Q: What does Meep, on r2SCAN+rVV10 give for cubic P in Pm-3m, no. 221?
A: The wire-grid extinction ratio (ER) at λ = 248 nm is 20.4 dB and the TM transmittance of the wire-grid polarizer at 248 nm is 56 %.

Task: estimate the Meep, on r2SCAN result for LiPd5 in C2/m.
Answer: wire-grid extinction ratio (ER) at λ = 248 nm 18.6 dB and TM transmittance of the wire-grid polarizer at 248 nm 44 %

Task: estimate the Meep, on PBEsol result for tetragonal La4ZrN5 in I4, no. 79 (gap: HSE06, wavelength: 248, period: 100, width: 30, height: 150).
Answer: wire-grid extinction ratio (ER) at λ = 248 nm 40.3 dB and TM transmittance of the wire-grid polarizer at 248 nm 43 %

Task: estimate the Meep, on r2SCAN result for Sr4Pd5As3 in P-6m2.
Answer: wire-grid extinction ratio (ER) at λ = 248 nm 19.9 dB and TM transmittance of the wire-grid polarizer at 248 nm 43 %

Task: estimate the Meep, on r2SCAN+U with the gap of HSE06 result for α-KGdW2O8.
Answer: wire-grid extinction ratio (ER) at λ = 248 nm 0.5 dB and TM transmittance of the wire-grid polarizer at 248 nm 99 %

Task: estimate the Meep, on r2SCAN result for cubic LuNi2O4 in Fd-3m, no. 227.
Answer: wire-grid extinction ratio (ER) at λ = 248 nm 18.3 dB and TM transmittance of the wire-grid polarizer at 248 nm 55 %

Task: estimate the Meep, on r2SCAN result for hexagonal LiYGe in P-62m, no. 189.
Answer: wire-grid extinction ratio (ER) at λ = 248 nm 21.6 dB and TM transmittance of the wire-grid polarizer at 248 nm 43 %

Q: What does Meep, on r2SCAN give for α-TiO (gap: HSE06, wavelength: 248, period: 100, width: 30, height: 150)?
A: The wire-grid extinction ratio (ER) at λ = 248 nm is 15.4 dB and the TM transmittance of the wire-grid polarizer at 248 nm is 50 %.

Task: estimate the Meep, on r2SCAN with the gap of HSE06 result for cubic Lu2MnSe4 in Fd-3m, no. 227.
Answer: wire-grid extinction ratio (ER) at λ = 248 nm 31.5 dB and TM transmittance of the wire-grid polarizer at 248 nm 45 %

Q: What does Meep, on r2SCAN give for hexagonal TbRh3Be2 in P6/mmm, no. 191?
A: The wire-grid extinction ratio (ER) at λ = 248 nm is 26.1 dB and the TM transmittance of the wire-grid polarizer at 248 nm is 45 %.

Task: estimate the Meep, on r2SCAN result for Os in P63/mmc.
Answer: wire-grid extinction ratio (ER) at λ = 248 nm 33.5 dB and TM transmittance of the wire-grid polarizer at 248 nm 60 %

Task: estimate the Meep, on r2SCAN result for orthorhombic ScCoSi in Pnma, no. 62.
Answer: wire-grid extinction ratio (ER) at λ = 248 nm 31.6 dB and TM transmittance of the wire-grid polarizer at 248 nm 45 %

Task: estimate the Meep, on r2SCAN+U with the gap of HSE06 result for FeAlTiO5 in Cmc21.
Answer: wire-grid extinction ratio (ER) at λ = 248 nm 16.9 dB and TM transmittance of the wire-grid polarizer at 248 nm 57 %

Task: estimate the Meep, on r2SCAN result for tetragonal Ag4Hg in I4/m, no. 87.
Answer: wire-grid extinction ratio (ER) at λ = 248 nm 12.4 dB and TM transmittance of the wire-grid polarizer at 248 nm 37 %

Q: What does Meep, on r2SCAN+rVV10 give for tetragonal Sc2Mg3 in I4/mmm, no. 139?
A: The wire-grid extinction ratio (ER) at λ = 248 nm is 21.7 dB and the TM transmittance of the wire-grid polarizer at 248 nm is 47 %.

Task: estimate the Meep, on r2SCAN result for LaIn5 in Immm.
Answer: wire-grid extinction ratio (ER) at λ = 248 nm 18.1 dB and TM transmittance of the wire-grid polarizer at 248 nm 49 %

Q: What does Meep, on r2SCAN give for tetragonal Mg4ZrPd15 in P4/mmm, no. 123?
A: The wire-grid extinction ratio (ER) at λ = 248 nm is 20.2 dB and the TM transmittance of the wire-grid polarizer at 248 nm is 45 %.

Q: What does Meep, on PBEsol give for gamma-Nb4N3 in I4/mmm (gap: HSE06, wavelength: 248, period: 100, width: 30, height: 150)?
A: The wire-grid extinction ratio (ER) at λ = 248 nm is 27.4 dB and the TM transmittance of the wire-grid polarizer at 248 nm is 45 %.

Task: estimate the Meep, on r2SCAN with the gap of HSE06 result for triclinic Nd2Mn3Sb4S12 in P-1, no. 2.
Answer: wire-grid extinction ratio (ER) at λ = 248 nm 40.6 dB and TM transmittance of the wire-grid polarizer at 248 nm 40 %

Task: estimate the Meep, on r2SCAN result for hexagonal GdV6Sn6 in P6/mmm, no. 191.
Answer: wire-grid extinction ratio (ER) at λ = 248 nm 33.2 dB and TM transmittance of the wire-grid polarizer at 248 nm 48 %

Q: What does Meep, on r2SCAN+U with the gap of HSE06 give for wolframite-type MgWO4 in P2/c, no. 13?
A: The wire-grid extinction ratio (ER) at λ = 248 nm is 4.0 dB and the TM transmittance of the wire-grid polarizer at 248 nm is 88 %.

Q: What does an index that was given by hand give for trigonal Sr3Cu4As4 in P-3m1, no. 164 (gap: HSE06, wavelength: 248, period: 100, width: 30, height: 150) (remark: with an index that was given by hand)?
A: The wire-grid extinction ratio (ER) at λ = 248 nm is 24.2 dB, the TM transmittance of the wire-grid polarizer at 248 nm is 45 %, the n_film(248 nm) is 1.73 and the film k at 248 nm is 2.06.

Task: estimate the Meep, on r2SCAN result for orthorhombic ScGe in Cmcm, no. 63.
Answer: wire-grid extinction ratio (ER) at λ = 248 nm 32.3 dB and TM transmittance of the wire-grid polarizer at 248 nm 47 %

Task: estimate the Meep, on r2SCAN+U with the gap of HSE06 result for monoclinic Gd2MoO6.
Answer: wire-grid extinction ratio (ER) at λ = 248 nm 12.7 dB and TM transmittance of the wire-grid polarizer at 248 nm 64 %

Task: estimate the Meep, on r2SCAN result for Hf6O2N in P-31m.
Answer: wire-grid extinction ratio (ER) at λ = 248 nm 26.6 dB and TM transmittance of the wire-grid polarizer at 248 nm 45 %

Q: What does Meep, on r2SCAN give for orthorhombic Lu2PdSi3 in Pmm2, no. 25?
A: The wire-grid extinction ratio (ER) at λ = 248 nm is 28.6 dB and the TM transmittance of the wire-grid polarizer at 248 nm is 47 %.

Task: estimate the Meep, on r2SCAN with the gap of HSE06 result for rhombohedral ordered GeTe0.5Se0.5 in R-3m, no. 166.
Answer: wire-grid extinction ratio (ER) at λ = 248 nm 16.4 dB and TM transmittance of the wire-grid polarizer at 248 nm 52 %

Task: estimate the Meep, on r2SCAN result for β-MnB.
Answer: wire-grid extinction ratio (ER) at λ = 248 nm 33.8 dB and TM transmittance of the wire-grid polarizer at 248 nm 45 %

Q: What does Meep, on r2SCAN+rVV10 with the gap of HSE06 give for orthorhombic ordered CdSe0.75S0.25 in Pmn2_1, no. 31 (gap: HSE06, wavelength: 248, period: 100, width: 30, height: 240)?
A: The wire-grid extinction ratio (ER) at λ = 248 nm is 60.1 dB and the TM transmittance of the wire-grid polarizer at 248 nm is 23 %.

Q: What does Meep, on r2SCAN give for Fe6CoAl in R-3m?
A: The wire-grid extinction ratio (ER) at λ = 248 nm is 20.5 dB and the TM transmittance of the wire-grid polarizer at 248 nm is 45 %.

Task: estimate the Meep, on r2SCAN result for hexagonal Ca5As3 in P6_3/mcm, no. 193.
Answer: wire-grid extinction ratio (ER) at λ = 248 nm 23.5 dB and TM transmittance of the wire-grid polarizer at 248 nm 44 %

Task: estimate the Meep, on r2SCAN+U with the gap of HSE06 result for cubic Mg3NiO4 in Pm-3m, no. 221.
Answer: wire-grid extinction ratio (ER) at λ = 248 nm 0.2 dB and TM transmittance of the wire-grid polarizer at 248 nm 100 %